DFT results

Task: estimate the HSE result for CoBi$_{2}$O$_{6}$ (P$\bar{3}$1m, trigonal) (remark: without LO-TO splitting).
Answer: ω$_{max}$(Γ) 588 cm⁻¹